DFT results

Cs2LiSbCl6 (P4/mmm, tetragonal), on the lattice of Cs2LiSbBr6; HSE; calculated band gap 1.13 eV
PbZnSe2 (I4/mcm, tetragonal), on the lattice of PbZnTe2; DFT-LDA; calculated band gap 0.00 eV
Y3ScIn4B4N12 (P3m1); HSE; calculated band gap 1.18 eV
YLuO3 (P3m1, trigonal), +2.4% uniaxial strain along [0001]; HSE06@PBE; calculated band gap 6.15 eV